Calculations on a (01-13) slab of Zr2TaC2N (No. 164) with r2SCAN yield a surface energy γ of 2.01 J m⁻².